Computed values

gaseous Ru(EtCp)(dmpd), name: (2,4-dimethylpentadienyl)(ethylcyclopentadienyl)ruthenium (DER) by B2GP-PLYP-D3(BJ)//ωB97X-D3(BJ) (remark: not checked against measurements) => first vertical ionization energy 7.14 eV, adiabatic ionisation potential (AIP) 6.66 eV
gaseous BH(OH2), name: aquahydridoboron by r²SCAN-D4//ωB97X-D3(BJ) (remark: not checked against measurements; a structure keeps a stray imaginary mode; the neutral has a lower form) => first vertical ionization energy 6.85 eV, adiabatic ionisation potential (AIP) 6.34 eV
gaseous GaMe(nPr), name: methyl(propyl)gallium by CCSD(T)//ωB97X-D3(BJ) (remark: not checked against measurements) => first vertical ionization energy 6.79 eV, adiabatic ionisation potential (AIP) 5.79 eV, E(neutral) − E(anion) with both at the neutral equilibrium geometry 0.66 eV, adiabatic electron affinity (EA_a) 1.10 eV, vertical detachment energy of the anion 1.39 eV
gaseous Zr(OtBu)2, name: bis(tert-butoxo)zirconium by ωB97M-V//ωB97X-D3(BJ) (remark: not checked against measurements; spin-contaminated) => first vertical ionization energy 5.72 eV, adiabatic ionisation potential (AIP) 5.53 eV, E(neutral) − E(anion) with both at the neutral equilibrium geometry 0.24 eV, adiabatic electron affinity (EA_a) 0.68 eV
gaseous SiH2(OSiMe3), name: dihydrido(trimethylsiloxo)silicon by CCSD(T)//ωB97X-D3(BJ) (remark: not checked against measurements) => first vertical ionization energy 7.86 eV, adiabatic ionisation potential (AIP) 6.67 eV, E(neutral) − E(anion) with both at the neutral equilibrium geometry 0.59 eV, adiabatic electron affinity (EA_a) 1.34 eV, vertical detachment energy of the anion 2.11 eV
gaseous FeF2, name: iron difluoride by CCSD(T)//ωB97X-D3(BJ) (remark: not checked against measurements) => first vertical ionization energy 10.89 eV, adiabatic ionisation potential (AIP) 10.73 eV
gaseous PbCl3, name: lead trichloride by r²SCAN-D4//ωB97X-D3(BJ) (remark: not checked against measurements) => first vertical ionization energy 10.01 eV, adiabatic ionisation potential (AIP) 9.39 eV, E(neutral) − E(anion) with both at the neutral equilibrium geometry 4.02 eV, adiabatic electron affinity (EA_a) 4.64 eV, vertical detachment energy of the anion 4.84 eV
gaseous SiHMe(OEt), name: ethoxohydrido(methyl)silicon by ωB97M-V//ωB97X-D3(BJ) (remark: not checked against measurements) => first vertical ionization energy 7.37 eV, adiabatic ionisation potential (AIP) 6.22 eV, E(neutral) − E(anion) with both at the neutral equilibrium geometry 0.41 eV, adiabatic electron affinity (EA_a) 1.14 eV, vertical detachment energy of the anion 1.84 eV
gaseous PHMe, name: hydrido(methyl)phosphorus by CCSD(T)//ωB97X-D3(BJ) (remark: not checked against measurements) => first vertical ionization energy 8.84 eV, adiabatic ionisation potential (AIP) 8.70 eV, E(neutral) − E(anion) with both at the neutral equilibrium geometry 0.81 eV, adiabatic electron affinity (EA_a) 0.88 eV, vertical detachment energy of the anion 0.89 eV
gaseous ZnMeF, name: fluoro(methyl)zinc by CCSD(T)//ωB97X-D3(BJ) => first vertical ionization energy 11.39 eV
gaseous ScH2(NH2), name: amidodihydridoscandium by CCSD(T)//ωB97X-D3(BJ) (remark: not checked against measurements) => first vertical ionization energy 9.64 eV, adiabatic ionization energy (AIE) including structural rearrangement of the cation 7.13 eV, E(neutral) − E(anion) with both at the neutral equilibrium geometry 0.20 eV, adiabatic electron affinity (EA_a) 0.50 eV, vertical detachment energy of the anion 0.66 eV
gaseous In(O2CH), name: (formato)indium by CCSD(T)//ωB97X-D3(BJ) (remark: not checked against measurements) => first vertical ionization energy 9.33 eV, adiabatic ionisation potential (AIP) 9.15 eV, E(neutral) − E(anion) with both at the neutral equilibrium geometry 0.23 eV, adiabatic electron affinity (EA_a) 0.28 eV, vertical detachment energy of the anion 0.46 eV